Computed values

Within CCSD(T)//ωB97X-D3(BJ), the dissociative (e,2e) reaction of gas-phase TiFCl2 leading to neutral TiCl2 and the F⁺ ion (remark: not checked against measurements) is found to have a reaction threshold energy from thermochemistry at 0 K of 23.50 eV.

the technetium–rhodium neutral-atom pair in isolation (lowest electronic state found, head-on collision, by centre-of-mass energy) was studied in scalar-relativistic CCSD(T) (remark: not checked against measurements), where its internuclear separation at closest approach for E = 1 eV equals 1.719 Å, its internuclear separation at closest approach for E = 3 eV equals 1.648 Å, its internuclear separation at closest approach for E = 10 eV equals 1.512 Å, its internuclear separation at closest approach for E = 30 eV equals 1.344 Å, its internuclear separation at closest approach for E = 100 eV equals 1.122 Å and its internuclear separation at closest approach for E = 1000 eV equals 0.687 Å.

Within HSE06-D3(BJ)//r²SCAN+rVV10, the etch step (*Si)2(*SiI)SiI + I2(g) → (*Si)(*SiI)SiI2 + *SiI (I2 breaking the Si-Si back bond) on (2×1)-reconstructed Si(100) surface with each dimer atom capped by a single I (1.18 nm² cell) (remark: not checked against measurements; a ligand bridges two atoms, which the equation doesn't show; includes the strain of a crowded layer) is found to have a reaction energy ΔE_r (product relative to isolated reactants) of 1.98 eV.

Within RPBE//rev-vdW-DF2, H2 on the (321) surface of molybdenum precovered with 13.5 hydrogen atoms per nm² (1.11 nm² cell) (remark: the same calculation in rev-vdW-DF2 missed its lab check on clean surfaces) is found to have a chemisorption or physisorption energy (negative if bound) of 0.05 eV.

Within PBE0-D3(BJ) on r²SCAN+rVV10 geometries, the reaction P-O + H2 → P-H + H-O of one molecule with one P-O bond in borophosphosilicate glass with three B and two P to 14 Si (modelled as Si28B6P4O75) (mean over 3 typical bonds) (remark: the same calculation in r2SCAN+rVV10 missed its lab check on reaction energies; the glass is a bond-switching model) is found to have a ΔE_rxn (vs. free molecule + empty glass, negative = favourable) of 0.34 eV.

An ordered monolayer of the carboxylic acid C19H38O2 (R-COOH → RCOO* + H*, R = octadecyl, H* on a surface anion) on clean monoclinic HfO2(001) (2.53 molecules per nm², 2 per cell) was studied in r²SCAN+rVV10 on rev-vdW-DF2 geometries (remark: this kind of calculation missed its lab check; such changes were mostly too negative; includes a rearrangement of the surface), where its coating-induced vacuum level shift without band bending equals -1.58 eV.

A Zn atom (with a share of the trapped electrons; neighbours O at 1.91 and 1.97 Å; nearest metal In at 2.63 Å; 1.79 Å from the defect) at an O vacancy (charge 0; the missing O was bonded to 1 In and 3 Zn; nearest metals Zn at 1.8 Å, In at 1.9 Å, Zn at 2.3 Å and Zn at 2.7 Å) in a-InGaZnO4 (low density, 5.24 g/cc) was studied in HSE06 on r²SCAN geometries (remark: such values missed their lab check; a learned potential made the glass), where its electric quadrupole interaction constant C_Q(⁶⁷Zn) equals 41.8 MHz and its EFG asymmetry parameter η equals 0.40.

The reaction O-H* + Hf(MeCp)2Me(OMe) → O-Hf(MeCp)2Me* + MeOH (Hf(MeCp)2Me(OMe) = methoxo(methyl)bis(methylcyclopentadienyl)hafnium) on a-Ta2O5 slab with 4.7 surface OH per nm² (1.27 nm² cell, gas at 10 Pa) was studied in transition-state theory on r²SCAN+rVV10 (remark: this method missed its lab check on sticking probabilities; one patch of a glass that a learned potential made; the adsorbed molecule has a nearly broken bond; the slab has a lower form; with estimated vibrations), where its base-10 logarithm of the per-site net rate in s⁻¹ at 150 °C, assuming no competing reactions equals 4.1, its base-10 logarithm of the per-site net rate in s⁻¹ at 250 °C, assuming no competing reactions equals 4.1, its base-10 logarithm of the per-site net rate in s⁻¹ at 350 °C, assuming no competing reactions equals 3.9 and its base-10 logarithm of the per-site net rate in s⁻¹ at 450 °C, assuming no competing reactions equals 3.3.

Within rev-vdW-DF2, Ir_3 on single-layer WSe2 (lowest form found, unreacted with the surface) (remark: the same calculation in r2SCAN+rVV10 missed its lab check) is found to have an E_b = [n E_adatom/slab − E_cluster/slab − (n − 1) E_slab]/n of 1.22 eV, a formation energy per metal atom (reference: bulk metal) of 3.65 eV and an average binding energy per atom of the supported cluster, free-atom reference (positive = bound) of 4.06 eV.

Within PBE0-D3(BJ)/SMD//B3LYP-D4, the aqueous cleavage of the Si-O bond of Si(OSi(OH)3)F2-OSi(OH)3 (a cluster model of SiO2) by HF with H3O⁺ (3 further explicit waters, etchant at 1 mol/L, its parts already together, an alternative to the lowest path found, associative path) (remark: this method missed its lab check) is found to have a maximum Gibbs energy rise from the reactants or any minimum to a later transition state at 25 °C of 47.6 kJ/mol.

Within r²SCAN-D4//ωB97X-D3(BJ), the gas-phase ion-pair formation e⁻ + CoCl2(NH3) → CoCl2⁻ + NH3⁺ + e⁻ (remark: not checked against measurements) is found to have a reaction threshold energy from thermochemistry at 0 K of 8.51 eV.

Within ωB97M-V//ωB97X-D3(BJ), gaseous MoI5 (name: molybdenum pentaiodide) is found to have an E(anion, optimized) − E(anion, neutral geometry) of -0.79 eV.

Within r²SCAN ΔSCF, As on N's site in wurtzite AlN (space group P63mc) (charge 0, atom: N with 4 Al at 1.91 to 1.92 Å, 4.9 Å from the defect) (remark: such values missed their lab check) is found to have a N 1s core-electron binding energy shift (ΔCEBE) relative to the pristine lattice of 0.21 eV, an initial-state N 1s binding-energy shift with respect to the pristine crystal of 0.31 eV and a core-hole screening component of the nitrogen 1s XPS chemical shift vs. the defect-free crystal of -0.10 eV.

gaseous PH2(NHtBu) (name: (tert-butylamino)phosphine) was studied in ωB97M-V//ωB97X-D3(BJ), where its N 2p character of the orbital vacated on vertical ionization equals 70 %, its H 1s character of the orbital vacated on vertical ionization equals 13 %, its C 2p character of the orbital vacated on vertical ionization equals 12 % and its rms radius of the hole orbital for vertical ionization equals 1.6 Å.

A complex of a gallium substitutional on silicon and a carbon substitutional on oxygen in alpha-quartz silica (space group P3221) (charge -1, spin 1, about C1 symmetry, nucleus: Ga with 3 O at 1.81 to 1.82 Å and 1 C at 1.89 Å, part of the defect, 1.89 Å from the atom with the most spin) was studied in DFT-HSE06, where its ⁶⁹Ga quadrupole coupling constant equals -28.3 MHz, its EFG asymmetry parameter η equals 0.23, its site spin magnetisation (Voronoi-cell integration) equals 0.027 electrons, its s-orbital spin population in the atom's PAW sphere equals -0.010 electrons, its p-projected spin magnetization within the atom's PAW sphere equals -0.004 electrons and its d-orbital spin population in the atom's PAW sphere equals 0.024 electrons.

Within DFT-r2SCAN, an O atom (bonded to 3 Ga; 2.72 Å from the defect) at an O vacancy (charge +2; the missing O was bonded to 4 Ga; nearest metals Ga at 2.1 Å, Ga at 2.2 Å, Ga at 2.3 Å, Ga at 2.4 Å and Ga at 3.3 Å) in amorphous Ga2O3 (a-Ga2O3) (remark: such values missed their lab check; a learned potential made the glass; the sign means little, as η is near 1) is found to have a C_Q (e²qQ/h) of ¹⁷O of -4.02 MHz and an EFG asymmetry parameter η of 0.93.

A tungsten substitutional on lithium in ferroelectric lithium niobate (space group R3c) was studied in DD-RSH-CAM, where its shortest W–O separation, defect charge +2 equals 2.09 Å, its off-center distance of the W dopant, charge state +2 equals 0.18 Å, its shortest W–O separation, defect charge +1 equals 2.05 Å, its off-center distance of the W dopant, charge state +1 equals 0.33 Å, its shortest W–O separation, defect charge 0 equals 2.06 Å and its off-center distance of the W dopant, charge state 0 equals 0.38 Å.

Within r²SCAN on r²SCAN+rVV10 geometries, a Zr atom (bonded to 4 N, and to O of the surface) of intact adsorbed Zr(NMe2)4 on hydroxylated α-Al2O3(0001) slab carrying 15.3 bridging OH groups per square nanometer of surface (coverage 0.73 per nm²) is found to have an initial-state Bader charge of Zr (no core hole) of 2.41 e, an atoms-in-molecules (AIM) charge on Zr with the core vacancy present and its charge counted of 2.31 e and a Bader electrons gained by the adsorbate upon core-hole creation (overestimates the charge transfer) of 0.15.

ZnO (hexagonal, P63mc) with 6.25% I occupancy on the O site (2.6×10²¹ cm⁻³) (periodic array of neutral dopants, at the undoped r2SCAN lattice, no spin-orbit coupling) was studied in TASK on r²SCAN geometries (remark: not checked against measurements), where its ΔE on doping of the lowest split VBM level equals -0.175 eV, its Bloch spectral weight of the lowest level of the split VBM equals 13 %, its dopant-induced energy shift of the second-lowest-lying state split from the valence-band edge equals 0.119 eV and its spectral weight (SW) of the second lowest of the levels split from the top of the valence band equals 65 %.

Within a collision-limit estimate on r²SCAN-D4//PBE0-D3(BJ), the gas-phase reaction ZrFCl3 → ZrCl3 + F (remark: not checked against measurements) is found to have a log10 of an upper bound on the high-pressure rate constant in s⁻¹ at 200 °C of -53.1, a log10 of an upper bound on the high-pressure rate constant in s⁻¹ at 300 °C of -40.9 and a log10 of an upper bound on the high-pressure rate constant in s⁻¹ at 400 °C of -32.3.

MoCl5 adsorbed on amorphous TiO2 with 4.1 OH per nm² (1.46 nm² cell) was studied in optB88-vdW//r²SCAN+rVV10 (remark: not checked against measurements; includes a surface proton's move; one patch of a glass that a learned potential made), where its E_ads of the molecule (negative = bound) equals -1.39 eV.

V_O with added F near the a-HfO2/a-InGaZn4O7 interface (0.2 Å into the amorphous HfO2 from interface 1) was studied in HISS (remark: one site in one model; includes a wider rearrangement of the stack; not checked against measurements), where its E_bind of F (isolated-atom reference, positive = stable against loss of the atom), same charge +1 with and without the atom equals 6.35 eV.

CaCu5 (space group P6/mmm) was studied in DFT-HSE06 (remark: not checked against measurements), where its ballistic-limit conductance per cross-sectional area, current crossing the (0001) plane equals 0.943 ×10¹⁵ S/m², its ballistic-limit conductance per cross-sectional area, current crossing the (10-10) plane equals 0.648 ×10¹⁵ S/m², its ballistic-limit conductance per cross-sectional area, current crossing the (11-20) plane equals 0.662 ×10¹⁵ S/m², its ballistic-limit conductance per cross-sectional area, current crossing the (10-11) plane equals 0.871 ×10¹⁵ S/m² and its ballistic conductance per area, mean over all planes equals 0.779 ×10¹⁵ S/m².

Within HSE06-D3(BJ)//r²SCAN+rVV10, the reaction Mg(C2H5)* + Cl* → Mg vacancy + MgCl(C2H5)(g) at a top Mg atom (originally bonded to 5 Cl) on (10-14) surface of MgCl2 (1.56 nm² cell) (remark: not checked against measurements) is found to have a desorption energy (E_des) of the etch product of 2.93 eV.